r2SCAN gives La₈IrPt₅ (I4̄) a unit cell dimension a of 9.092 Å and a lattice parameter c of 9.204 Å.
HSE06 gives the (10-10) surface of YAuSi (P-62m) (18.0 Å film) a DOS within ~0.2 eV of EF of 0.168 states/eV per atom.